DFT results

## SrLa$_2$In$_3$ (P4/mmm)
DFT (r2SCAN) results
mean Bader effective charge Q$_B$ of Sr: 1.28 e
mean Bader effective charge Q$_B$ of La: 1.20 e
mean Bader effective charge Q$_B$ of In: -1.23 e

## Ti$_3$Ru$_2$Ag (P4/mmm)
DFT (r2SCAN) results
absorptive part of the interband relative permittivity at 3 eV: 27
absorptive part of the interband relative permittivity at 5 eV: 11

## Na$_3$Tl$_3$RuO$_8$ (C2/m)
DFT (r2SCAN) results
E$_f$: -1.2 eV atom⁻¹

## FeRh$_2$Pt (P4/mmm)
DFT (r2SCAN) results
450 nm reflectance: 72 %
550 nm reflectance: 74 %
633 nm reflectance: 71 %
650 nm reflectance: 71 %

## CaCuCo2F8 (Cmmm)
r2SCAN+U results
conduction-band density-of-states effective mass: 22 m₀
300 K effective density of conduction-band states N$_C$: 2.5e+21 cm⁻³
spacing of the two lowest conduction bands in the spin channel of the CBM: 2.45 eV
valence-band hole effective mass: 7.6 m₀
m*$_{DOS}$,h: 13 m₀
hole effective density of states (Nv) at 300 K: 1.1e+21 cm⁻³

## AgNi3(HPO4)2(PO4) (C2/c)
r2SCAN+U results
net magnetization: 0.1 μB per atom

## LaMgGa (Pnma)
DFT (r2SCAN) results
magnitude of e²qQ/h at the Mg site: 3.09 MHz
highest-frequency Mg NQR line: 0.850 MHz
EFG V$_{zz}$ (Ga): 4.76 ×10²¹ V/m²
quadrupole asymmetry parameter for gallium: 0.48
magnitude of e²qQ/h at the Ga site: 19.7 MHz
highest-frequency Ga NQR line: 10.2 MHz

## Sr$_3$DyRhO$_6$ (R-3c)
DFT (r2SCAN) results
hole effective mass m$_h$* in the (001) plane: 4.7 m₀
hole effective mass along [001]: 5.5 m₀

## Cu$_2$GeSiAs$_4$ (I-4)
DFT (r2SCAN) results
minimum Cu–As interatomic distance: 2.35 Å
minimum Si–As interatomic distance: 2.37 Å
minimum Ge–As interatomic distance: 2.46 Å

## RbPdAlF6 (Pnma)
hybrid DFT (HSE06) results
calculated min. direct gap: 3.69 eV

## YPt$_4$Zn$_2$Al (R-3m)
DFT (r2SCAN) results
minimum Pt–Al interatomic distance: 2.44 Å
minimum Pt–Zn interatomic distance: 2.54 Å
minimum Y–Pt interatomic distance: 2.98 Å

## CaSn$_3$ (Pm-3m)
DFT (r2SCAN) results
E$_f$: -0.4 eV atom⁻¹
observed: formation enthalpy -43 kcal/mol, or -0.466 eV/atom (298 K)